Computed values

Q: What does r2SCAN+rVV10 give for tetragonal LaAsTe [#129]?
A: The As–As nearest-neighbor distance is 3.00 Å and the minimum lanthanum–tellurium bond distance d_min is 3.20 Å.